Simulation summary

[r2SCAN with HSE06 band edges] ErZn12 on GaN(10-10) (remark: this method failed its lab check; 4f levels left out): φBn = 1.20 eV, φBp = 1.95 eV
[r2SCAN+rVV10 with HSE06 band edges] Pd (100) contact to 1L WS₂ (remark: this method failed a lab check: a barrier's change between two contacts, against spectra): φBn = 1.083 eV, φBp = 0.983 eV
[r2SCAN+rVV10 with HSE06 band edges] Im-3m Cr(100) on P63/mmc BN(0001) (remark: this method failed a lab check: a barrier's change between two metals on one substrate): φBn = 1.35 eV, φBp = 4.16 eV
[r2SCAN+rVV10 with HSE06 band edges] interface between Ag (111) and rhombohedral trifluoride-type AlF₃ (11−20): φBn = 1.43 eV